Calculated properties

Within ωB97M-V/SMD//B3LYP-D4, the second transition state in the aqueous cleavage of the Sn-N bond of SnF3-NHSn(OH)3 (a cluster model of the oxidised surface of a nitride of Sn) by F⁻ (3 further explicit waters, etchant at 1 mol/L, a path on which the metal first binds the new group; at this point: Sn-O forms and Sn-N breaks) is found to have a Sn-N Wiberg bond order (bond to the leaving group) of 0.07, an IAO net charge q(Sn) of the central atom of 2.08 e, an intrinsic atomic orbital (IAO) charge of the departing nitrogen of -0.99 e and a Wiberg bond index of the forming Sn–O bond of 0.27.